DD-RSH-CAM run on BiGaTeO6 (space group P312, no. 149), substitutional chromium on the gallium site finished: transition level ε(+/0) measured from the VBM = 0.27 eV
DFT (r2SCAN) run on intermetallic Sc2PtIn (space group P4/mmm, no. 123) finished: zz component of the Pt electric-field-gradient tensor in its principal axis system = 3.64 ×10²¹ V/m², asymmetry parameter of the electric field gradient at Pt = 0.00
r2SCAN+rVV10 run on Ba3La2PuTe6 (barium lanthanum plutonium telluride) (space group C2/m, no. 12) finished: ⟨V_Bader⟩(Ba) = 29.2 Å³, ⟨V_Bader⟩(La) = 25.0 Å³, ⟨V_Bader⟩(Pu) = 25.4 Å³, ⟨V_Bader⟩(Te) = 47.7 Å³
r2SCAN shifted to the HSE06 gap run on Tl3Np2TiS6 (space group C2/m) finished: optical absorption coefficient for vertical transitions at a wavelength of 589 nm = 16 per μm
DFT (r2SCAN) run on intermetallic YbPb (space group P4/mmm, no. 123) finished: ρ(300 K) = 15 μΩ·cm
PBE, Reuss's bound, as under hydrostatic pressure run on alpha-GeTe (space group R3m) finished: bulk elastic modulus = 29 GPa; vs measured: bulk modulus 49.9 GPa
DFT (r2SCAN) run on intermetallic Fe6RhIr (space group P4/mmm, no. 123), 193Ir Mössbauer spectrum finished: quadrupole splitting ΔEQ of Ir = -0.09 mm/s, zz component of the Ir electric-field-gradient tensor in its principal axis system = -0.55 ×10²¹ V/m², asymmetry parameter of the electric field gradient at Ir = 0.00
r2SCAN+rVV10 with HSE06 band edges run on F-43m GaAs(100) on I4mm Pb2ZrTiO6(110) [perovskite (100)] finished: valence band lineup (GaAs measured from Pb2ZrTiO6) = 1.94 eV, conduction band lineup (GaAs measured from Pb2ZrTiO6) = 0.14 eV
r2SCAN+rVV10 with HSE06 band edges run on SnS(100) on a Ge4As2Te7(0001) substrate (remark: this method missed its lab check) finished: valence band lineup (SnS measured from Ge4As2Te7) = -0.26 eV, conduction band lineup (SnS measured from Ge4As2Te7) = 0.74 eV
DFT (r2SCAN) run on ZnAl2SeS3 (space group P1, no. 1) finished: rms displacement u_rms of Se along [100] at T = 298 K = 0.093 angstrom, b-axis RMS displacement of Se at 298 K = 0.095 angstrom, u_rms of Se along c at 298 K = 0.101 angstrom, rms displacement u_rms of S along [100] at T = 298 K = 0.096 angstrom, b-axis RMS displacement of S at 298 K = 0.096 angstrom, u_rms of S along c at 298 K = 0.091 angstrom
HSE06 + SOC run on Bi4Te3S3 (space group R3m, no. 160) finished: electrical conductivity per relaxation time σ/τ of the undoped material at 300 K = 0.51 ×10¹⁸ per Ω m s
r2SCAN + SOC run on Tl2RuBrCl5 (space group Fmm2, no. 42) finished: anisotropy constant K = 0.50 MJ/m³, anisotropy energy E_ani = 0.72 meV per magnetic atom
r2SCAN with HSE06 band edges run on strontium vanadate fluorapatite (Sr5V3O12F), substitutional gadolinium on the strontium site, Wyckoff site 6h, x = 0.01, y = 0.25, z = 0.25, growth conditions giving the lowest defect formation energy (remark: further charges may be stable) finished: defect formation energy of the +1 charge state for EF at the valence band edge = -3.57 eV, defect formation energy of the 0 charge state for EF at the valence band edge = 1.11 eV
DFT (r2SCAN) run on CoZr/SiO2 (remark: a learned potential made the glass) finished: work per unit area to separate the interface without relaxation = 1.913 J m⁻²
r2SCAN + SOC run on Ni2Pt3Ag (space group P-3m1) finished: Ni orbital magnetic moment (spin quantization axis along c) = 0.046 Bohr magnetons, m_orb(Ni) for M ∥ a = 0.017 Bohr magnetons
DFT (r2SCAN) run on intermetallic RhPdPtSn (space group Pmmm, no. 47) finished: zz component of the Pt electric-field-gradient tensor in its principal axis system = -13.9 ×10²¹ V/m², asymmetry parameter of the electric field gradient at Pt = 0.13
DFT (r2SCAN) run on V4AuC2As (space group P-6m2), 197Au Mössbauer spectrum finished: quadrupole splitting ΔEQ of Au = -2.26 mm/s, zz component of the Au electric-field-gradient tensor in its principal axis system = -21.3 ×10²¹ V/m², asymmetry parameter of the electric field gradient at Au = 0.00
DFT (r2SCAN) run on intermetallic WPd6Ga (space group P4/mmm, no. 123) finished: magnon stiffness = 364 meV Å², exchange stiffness = 0.85 pJ/m
r2SCAN+rVV10 run on intermetallic Ba3Pt2 (space group R-3m, no. 166) finished: zz component of the Pt electric-field-gradient tensor in its principal axis system = -1.79 ×10²¹ V/m², asymmetry parameter of the electric field gradient at Pt = 0.00
r2SCAN+rVV10 run on Pt3Sn(111) on a TiO2(110) (rutile structure) substrate (remark: this method failed a lab check: a work of adhesion's change between two substrates) finished: interface separation energy = 0.66 J m⁻², work of adhesion Wad (at most 2γ_metal) = 0.66 J m⁻², Young's contact angle = 128 deg
DFT (r2SCAN) run on Ba3Sr2Au2 (space group C2/m) finished: Au quadrupolar coupling constant CQ (absolute value) = 75.0 MHz, max. NQR freq. (Au) = 40.1 MHz
r2SCAN + SOC run on intermetallic Sc4FeCo (space group P4/mmm, no. 123) finished: Fe orbital magnetic moment (spin quantization axis along c) = 0.048 Bohr magnetons, m_orb(Fe) for M ∥ a = 0.050 Bohr magnetons
hybrid DFT (HSE06) run on BeGeP2 (space group I-42d), P vacancy finished: transition level ε(+/0) measured from the VBM = 0.56 eV, transition level ε(+/0) measured down from the CBM = 1.06 eV, transition level ε(0/-) measured from the VBM = 1.08 eV, transition level ε(0/-) measured down from the CBM = 0.54 eV
DFT (r2SCAN) run on HfAu6Zn (space group C2/m) finished: asymmetry parameter of the electric field gradient at Hf = 0.56, max. NQR freq. (Hf) = 71.6 MHz
r2SCAN with HSE06 band edges run on BaLa2O4 (barium lanthanum oxide) (space group Fd-3m, no. 227), barium antisite on the lanthanum site, defect formation energy minimized over growth conditions (remark: further charges may be stable) finished: defect formation energy at mid-gap = -0.23 eV
r2SCAN+U run on Ag3MnF7 (silver manganese fluoride) (space group Cm, no. 8) finished: rms displacement u_rms of Ag along [100] at T = 298 K = 0.125 angstrom, b-axis RMS displacement of Ag at 298 K = 0.136 angstrom, u_rms of Ag along c at 298 K = 0.155 angstrom, rms displacement u_rms of Mn along [100] at T = 298 K = 0.109 angstrom, b-axis RMS displacement of Mn at 298 K = 0.107 angstrom, u_rms of Mn along c at 298 K = 0.110 angstrom
DFT (r2SCAN) run on intermetallic Zr4IrZn (space group I422, no. 97), 193Ir Mössbauer spectrum finished: quadrupole splitting ΔEQ of Ir = -0.64 mm/s, zz component of the Ir electric-field-gradient tensor in its principal axis system = -4.13 ×10²¹ V/m², asymmetry parameter of the electric field gradient at Ir = 0.00
r2SCAN+rVV10 run on La4Ir2Se (lanthanum iridium selenide) (space group R-3m, no. 166), 193Ir Mössbauer spectrum finished: quadrupole splitting ΔEQ of Ir = -0.61 mm/s, zz component of the Ir electric-field-gradient tensor in its principal axis system = -3.95 ×10²¹ V/m², asymmetry parameter of the electric field gradient at Ir = 0.00
DFT (r2SCAN) run on intermetallic TaFeCoZn (space group F-43m, no. 216) finished: antiferromagnetic transition temperature = 549 K, T_ord (mean field) = 731 K, magnon bandwidth = 686 meV, fastest spin-wave speed = 140 km s⁻¹
DFT (r2SCAN) run on ZrTi4Ga2 (space group Cmmm) (remark: The state that began with all its spins parallel has lost its moments, and lies 21 meV per spin above this order in r2SCAN, which is far less than parallel spins do in the model. So its spins don't follow the model, and none of these values can be relied on) finished: Weiss temperature = -37 K
r2SCAN shifted to the HSE06 gap run on Ag3ClF4 (space group Cc, no. 9) finished: refractive index n (λ = 589 nm) = 1.11
DFT (r2SCAN) run on Ti4Mn3Ru (space group P4/mmm) finished: Curie point = 793 K, T_ord (mean field) = 1040 K, Weiss temperature = 1010 K, magnon bandwidth = 581 meV